First-principles data

- the reaction Ir(EtCp)(chd)* + O* → Ir(EtCp)* + cyclo[CH(O)CHCH2CH2CHCH]* on Ir(211), chd: 1,3-cyclohexadiene: RPBE//rev-vdW-DF2 (remark: the path may rise further; the barrier may be too low, as DFT didn't follow the whole path; a much lower path may exist; only an estimate, as no saddle converged) E_act vs. separately adsorbed reactants 2.93 eV
- the reaction CH2C(C)O* + O* → CHC(C)O* + OH* on Mo(111): optB88-vdW//rev-vdW-DF2 (remark: the same calculation in rev-vdW-DF2 missed its lab check; the barrier may be too low, as DFT didn't follow the whole path) E_act vs. separately adsorbed reactants 1.36 eV
- the reaction TiNF* + H* → TiN* + HF* on N/Ti-terminated TiN(100): RPBE//rev-vdW-DF2 (remark: freeing the products takes more than this barrier; a reactant or product has no intact minimum) E_act vs. separately adsorbed reactants 1.79 eV
- the reaction CH3C(CH)C(CH2)CH3* + O* → CH3C(C)C(CH2)CH3* + OH* on Ru(0001): RPBE//rev-vdW-DF2 E_act vs. separately adsorbed reactants 1.42 eV
- reaction Ni(EtCp)2* + O* → Ni(cyclo[C(CHCH3)CHCHCHCH])(EtCp)* + OH* on Ni(111): RPBE//rev-vdW-DF2 (remark: the barrier may be too low, as DFT didn't follow the whole path) E_act vs. separately adsorbed reactants 1.07 eV
- step RuCl2(CO)3* + Al* → RuCl(CO)3* + AlCl* on RuAl(100) with Al termination: optB88-vdW//rev-vdW-DF2 (remark: the same calculation in rev-vdW-DF2 missed its lab check; a lower minimum lies just before the saddle; the top lies below the separated reactants or products) E_act vs. separately adsorbed reactants -0.11 eV
- RhCl(CO)2* + AlI2* → Rh(CO)2* + AlClI2* step on the (110) surface of RhAl with mixed Al/Rh termination: optB88-vdW//rev-vdW-DF2 (remark: the same calculation in rev-vdW-DF2 missed its lab check; a pose with a barely broken bond is lower; close to its periodic image, so may depend on the cell's size) E_act vs. separately adsorbed reactants 0.24 eV
- the reaction CoCl2* + SiH3* → CoCl* + SiH3Cl* on Si-terminated CoSi2(111): r2SCAN+rVV10//rev-vdW-DF2 (remark: the same calculation in rev-vdW-DF2 missed its lab check; only an estimate, as no saddle converged; further bonds break past the saddle; the top lies below the separated reactants or products) E_act vs. separately adsorbed reactants 0.30 eV
- reaction C2H5* + O* → C2H4* + OH* on the Rh(211) surface: r2SCAN+rVV10//rev-vdW-DF2 (remark: the same calculation in rev-vdW-DF2 missed its lab check; the slab's lower magnetic state isn't used) E_act vs. separately adsorbed reactants 1.13 eV
- surface reaction Al(CH3)3Cl* + Cu* → Al(CH3)2Cl* + Cu(CH3)* on the Al-terminated (001) surface of θ-CuAl2: r2SCAN+rVV10//rev-vdW-DF2 (remark: the same calculation in rev-vdW-DF2 missed its lab check; the surface itself rearranges; the saddle is only one stage's, and another may be higher; DFT didn't follow the whole path) E_act vs. separately adsorbed reactants 0.38 eV
- AlH(CH3)2Cl* + ScCl2* → AlH(CH3)Cl* + Sc(CH3)Cl2* step on the (111) surface of Al3Sc with mixed Al/Sc termination: rev-vdW-DF2 (remark: this method missed its lab check; the saddle is only one stage's, and another may be higher; the barrier may be too low, as DFT didn't follow the whole path; DFT didn't follow the whole path) E_act vs. separately adsorbed reactants 0.36 eV
- the reaction WO2Cl2* + SiCl3* → WO2Cl* + SiCl4* on Si-terminated tetragonal WSi2(112): r2SCAN+rVV10//rev-vdW-DF2 (remark: the same calculation in rev-vdW-DF2 missed its lab check; a lower path, on which other bonds change too, may exist; a much lower path may exist; further bonds break past the saddle) E_act vs. separately adsorbed reactants 1.71 eV
- reaction Ti(N(CH3)2)3(Cp)* + H* → Ti(N(CH3)2)3* + CpH* on Si-terminated C54-TiSi2(111): rev-vdW-DF2 (remark: this method missed its lab check; the saddle is only one stage's, and another may be higher; DFT didn't follow the whole path) E_act vs. separately adsorbed reactants 1.98 eV
- formation of Ti(N(CH3)2)2Cl* and AlCl4* from Ti(N(CH3)2)2Cl2* and AlCl3* on the Al termination of Al3Ti(110): RPBE//rev-vdW-DF2 (remark: further bonds break past the saddle) E_act vs. separately adsorbed reactants 0.80 eV
- elementary step Al(CH3CH(CH2)CH3)3* + IrCl(CO)3* → Al(CH3CH(CH2)CH3)3Cl* + Ir(CO)3* on IrAl(110) with mixed Al/Ir termination: rev-vdW-DF2 (remark: this method missed its lab check; only an estimate, as no saddle converged) E_act vs. separately adsorbed reactants 0.25 eV